Relaxed structures from a DFT study of SiH3N(CH3)2 adsorbed on Si-terminated NiSi2(111) precovered with 5.2 CH2CHCH2 per nm²

They can include metastable forms and reference structures, such as a clean host or a free molecule. Learned potentials proposed many of the starting structures, and made any amorphous part.

A slab (C20H39NNi36Si73), relaxed in rev-vdW-DF2 with the first 54 atoms held:
169
Lattice="11.5344 0 0 -5.7672 9.9891 0 0 0 32.5" pbc="T T F"
Si 0 2.22 6
Si 3.845 2.22 6
Si 7.69 2.22 6
Si -1.922 5.55 6
Si 1.922 5.55 6
Si 5.767 5.55 6
Si -3.845 8.879 6
Si 0 8.879 6
Si 3.845 8.879 6
Ni 1.922 1.11 6.785
Ni 5.767 1.11 6.785
Ni 9.612 1.11 6.785
Ni 0 4.44 6.785
Ni 3.845 4.44 6.785
Ni 7.69 4.44 6.785
Ni -1.922 7.769 6.785
Ni 1.922 7.769 6.785
Ni 5.767 7.769 6.785
Si 0 0 7.57
Si 3.845 0 7.57
Si 7.69 0 7.57
Si -1.922 3.33 7.57
Si 1.922 3.33 7.57
Si 5.767 3.33 7.57
Si -3.845 6.659 7.57
Si 0 6.659 7.57
Si 3.845 6.659 7.57
Si 1.922 1.11 9.139
Si 5.767 1.11 9.139
Si 9.612 1.11 9.139
Si 0 4.44 9.139
Si 3.845 4.44 9.139
Si 7.69 4.44 9.139
Si -1.922 7.769 9.139
Si 1.922 7.769 9.139
Si 5.767 7.769 9.139
Ni 0 0 9.924
Ni 3.845 0 9.924
Ni 7.69 0 9.924
Ni -1.922 3.33 9.924
Ni 1.922 3.33 9.924
Ni 5.767 3.33 9.924
Ni -3.845 6.659 9.924
Ni 0 6.659 9.924
Ni 3.845 6.659 9.924
Si 0 2.22 10.709
Si 3.845 2.22 10.709
Si 7.69 2.22 10.709
Si -1.922 5.55 10.709
Si 1.922 5.55 10.709
Si 5.767 5.55 10.709
Si -3.845 8.879 10.709
Si 0 8.879 10.709
Si 3.845 8.879 10.709
Si 7.721 0.004 12.296
Si -1.9 3.337 12.294
Si 1.957 3.309 12.274
Si 5.796 3.331 12.299
Si -3.839 6.657 12.323
Si 0.01 6.663 12.281
Si 3.894 6.655 12.286
Si -5.708 9.966 12.303
Si -1.909 9.961 12.302
Ni 0.037 2.203 13.01
Ni 3.872 2.191 13.012
Ni 1.951 5.542 12.981
Ni -1.903 5.562 13.025
Ni 0.025 8.877 13.024
Ni 3.902 8.866 13.034
Ni 7.718 2.233 13.052
Ni 5.775 5.546 13.102
Ni -3.816 8.858 13.114
Si 9.648 1.096 13.748
Si 0.026 4.444 13.749
Si 1.955 7.751 13.715
Si 5.787 1.106 13.808
Si 3.848 4.401 13.771
Si 1.967 1.107 13.858
Si 7.727 4.459 13.852
Si -1.881 7.759 13.878
Si 5.798 7.767 13.954
Si 0.062 2.225 15.396
Si 2.029 5.532 15.36
Si 3.933 2.229 15.506
Si 7.737 2.224 15.506
Si -1.839 5.554 15.511
Si 0.072 8.853 15.484
Si 3.947 8.914 15.507
Si 5.905 5.645 15.638
Si -3.745 8.931 15.624
Ni 2.021 7.81 15.917
Ni 5.842 1.063 16.047
Ni 9.678 1.147 15.978
Ni 0.103 4.44 15.979
Ni 4.043 4.459 15.99
Ni 1.994 1.221 16.123
Ni 7.789 4.45 16.111
Ni -1.804 7.746 16.146
Ni 5.836 7.851 16.256
Si 2.007 9.964 16.848
Si -1.806 3.335 16.871
Si 5.884 3.297 16.93
Si 0.229 6.598 16.907
Si 3.935 0.024 16.977
Si 0.053 0.153 16.998
Si 3.627 6.532 17.013
Si -3.726 6.687 17.055
Si 1.344 3.156 17.498
H 3.564 3.88 18.404
C 2.542 4.231 18.595
C 2.527 5.781 18.558
C 1.1 6.378 18.629
C -1.299 3.142 18.707
C 7.935 0.028 18.768
C -0.012 0.892 18.786
C 0.064 2.427 18.805
C 5.756 2.901 18.827
H 3.921 8.645 18.833
H 4.794 2.364 18.893
H -3.165 9.359 18.861
C -2.241 9.966 18.87
H 8.304 1.054 18.952
H 6.535 2.149 19.014
C -3.644 6.579 18.989
H -1.217 4.167 19.114
H 1.139 7.371 19.103
H 3.234 0.987 19.206
H 7.864 5.493 19.18
H 1.163 9.968 19.216
H 0.856 0.468 19.315
H 10.634 0.534 19.328
H 9.456 2.632 19.302
H 0.471 5.726 19.266
H -2.657 6.947 19.309
H 5.772 7.029 19.39
C 3.089 9.038 19.431
H 3.065 6.128 19.461
H -0.884 8.359 19.512
H 2.298 3.909 19.63
C 6.79 7.253 19.734
H 0.511 2.716 19.776
H 5.143 4.818 19.753
C -1.26 9.351 19.798
C 5.827 3.968 19.86
C 2.974 8.631 20.7
C -4.583 8.096 20.762
C 6.658 3.94 20.909
C -0.833 9.901 20.942
H 7.354 3.109 21.061
H -0.965 6.464 21.098
H 3.686 7.929 21.14
H -3.591 8.361 21.138
H 4.594 0.901 21.264
H 6.094 8.557 21.257
H 2.17 8.991 21.348
H -2.07 5.126 21.5
H 1.423 6.226 21.485
H 6.675 4.748 21.643
H -0.13 9.383 21.596
H -1.476 2.565 21.799
C -1.161 5.656 21.825
N -0.025 4.743 21.874
H 0.946 2.338 22.195
H 2.064 4.714 22.179
C 1.221 5.421 22.214
Si -0.282 3.138 22.485
H -1.371 6.138 22.803
H 1.198 5.882 23.224
H -0.529 3.079 23.967

A slab (C20H39NNi36Si73), relaxed in rev-vdW-DF2 with the first 54 atoms held:
169
Lattice="11.5344 0 0 -5.7672 9.9891 0 0 0 32.5" pbc="T T F"
Si 0 2.22 6
Si 3.845 2.22 6
Si 7.69 2.22 6
Si -1.922 5.55 6
Si 1.922 5.55 6
Si 5.767 5.55 6
Si -3.845 8.879 6
Si 0 8.879 6
Si 3.845 8.879 6
Ni 1.922 1.11 6.785
Ni 5.767 1.11 6.785
Ni 9.612 1.11 6.785
Ni 0 4.44 6.785
Ni 3.845 4.44 6.785
Ni 7.69 4.44 6.785
Ni -1.922 7.769 6.785
Ni 1.922 7.769 6.785
Ni 5.767 7.769 6.785
Si 0 0 7.57
Si 3.845 0 7.57
Si 7.69 0 7.57
Si -1.922 3.33 7.57
Si 1.922 3.33 7.57
Si 5.767 3.33 7.57
Si -3.845 6.659 7.57
Si 0 6.659 7.57
Si 3.845 6.659 7.57
Si 1.922 1.11 9.139
Si 5.767 1.11 9.139
Si 9.612 1.11 9.139
Si 0 4.44 9.139
Si 3.845 4.44 9.139
Si 7.69 4.44 9.139
Si -1.922 7.769 9.139
Si 1.922 7.769 9.139
Si 5.767 7.769 9.139
Ni 0 0 9.924
Ni 3.845 0 9.924
Ni 7.69 0 9.924
Ni -1.922 3.33 9.924
Ni 1.922 3.33 9.924
Ni 5.767 3.33 9.924
Ni -3.845 6.659 9.924
Ni 0 6.659 9.924
Ni 3.845 6.659 9.924
Si 0 2.22 10.709
Si 3.845 2.22 10.709
Si 7.69 2.22 10.709
Si -1.922 5.55 10.709
Si 1.922 5.55 10.709
Si 5.767 5.55 10.709
Si -3.845 8.879 10.709
Si 0 8.879 10.709
Si 3.845 8.879 10.709
Si 7.723 0.004 12.296
Si -1.899 3.337 12.294
Si 1.958 3.308 12.273
Si 5.798 3.331 12.299
Si -3.838 6.656 12.323
Si 0.01 6.663 12.281
Si 3.896 6.655 12.286
Si -5.707 9.965 12.304
Si -1.908 9.96 12.302
Ni 0.039 2.202 13.01
Ni 3.873 2.191 13.012
Ni 1.951 5.541 12.98
Ni -1.902 5.562 13.025
Ni 0.025 8.877 13.024
Ni 3.904 8.864 13.036
Ni 7.72 2.233 13.052
Ni 5.776 5.546 13.104
Ni -3.814 8.856 13.114
Si 9.65 1.095 13.749
Si 0.027 4.443 13.747
Si 1.956 7.751 13.712
Si 5.788 1.106 13.807
Si 3.848 4.401 13.77
Si 1.969 1.105 13.858
Si 7.729 4.458 13.854
Si -1.879 7.758 13.881
Si 5.802 7.766 13.958
Si 0.067 2.224 15.396
Si 2.033 5.534 15.357
Si 3.937 2.227 15.502
Si 7.743 2.222 15.505
Si -1.834 5.553 15.51
Si 0.075 8.852 15.483
Si 3.954 8.914 15.51
Si 5.912 5.644 15.642
Si -3.74 8.929 15.627
Ni 2.025 7.811 15.914
Ni 5.846 1.062 16.046
Ni 9.684 1.146 15.98
Ni 0.107 4.439 15.977
Ni 4.049 4.459 15.987
Ni 1.998 1.218 16.123
Ni 7.796 4.448 16.114
Ni -1.799 7.744 16.149
Ni 5.842 7.85 16.262
Si 2.011 9.964 16.847
Si -1.799 3.333 16.874
Si 5.891 3.295 16.927
Si 0.236 6.596 16.908
Si 3.941 0.022 16.98
Si 0.059 0.154 17.003
Si 3.64 6.542 17.004
Si -3.718 6.683 17.062
Si 1.348 3.153 17.493
H 3.588 3.89 18.315
C 2.544 5.778 18.544
C 2.571 4.227 18.554
C 1.116 6.371 18.625
C -1.289 3.146 18.711
C 7.934 0.03 18.767
C -0.003 0.896 18.792
C 0.075 2.433 18.814
C 5.747 2.902 18.823
H 3.928 8.657 18.842
H 8.303 1.057 18.948
H 4.784 2.365 18.88
H -3.156 9.352 18.864
C -2.241 9.973 18.873
H 6.524 2.15 19.019
C -3.632 6.572 18.999
H -1.208 4.173 19.112
H 1.155 7.361 19.104
H 3.215 0.994 19.193
H 7.877 5.485 19.19
H 1.161 9.971 19.213
H 0.866 0.469 19.319
H 10.643 0.538 19.333
H 9.465 2.636 19.306
H 0.495 5.716 19.267
H -2.644 6.942 19.317
H 5.784 7.016 19.399
C 3.087 9.04 19.433
H 3.079 6.114 19.452
H 2.379 3.882 19.591
H -0.873 8.393 19.563
H 5.132 4.826 19.734
C 6.801 7.245 19.742
H 0.519 2.721 19.787
C -1.259 9.389 19.82
C 5.807 3.971 19.855
C 2.957 8.621 20.697
C -4.577 8.094 20.766
C 6.616 3.935 20.92
C -0.847 9.975 20.951
H 7.297 3.095 21.085
H 3.663 7.914 21.139
H -3.587 8.364 21.143
H 4.566 0.978 21.244
H -1.217 6.276 21.265
H 6.097 8.552 21.258
H 2.141 8.971 21.336
H -1.849 3.953 21.551
H -0.141 9.486 21.624
H 6.63 4.744 21.654
H 0.441 6.798 21.66
H 2.608 5.335 21.753
N 0.072 4.737 21.915
H 1.983 2.959 21.977
C -0.374 6.124 21.964
H -0.646 2.76 22.101
C -0.995 3.795 22.232
Si 1.69 4.359 22.411
H -0.723 6.43 22.972
H -1.371 3.906 23.271
H 1.921 4.435 23.895
